* ZrRuNiMg (F-43m): HSE cell volume per atom 15 Å3/atom